Computed values

| Crystal | System | Theory | Remark | Hole Fermi energy Ev − EF of the undoped host at equal hole density in the rigid-band approximation [eV] | Electronic density of states at EF from the undoped band structure, held rigid with the same number of valence band holes [per eV per cm³] |
|---|---|---|---|---|---|
| InSb (space group F-43m) doped with 4.5×10²⁰ cm⁻³ Hg occupying 3.12% of the In sublattice | neutral dopants in a periodic supercell, lattice constants fixed at the undoped r2SCAN+rVV10 values, without SOC | HSE06 on r²SCAN geometries | not checked against measurements | 0.203 | 3.5e+21 |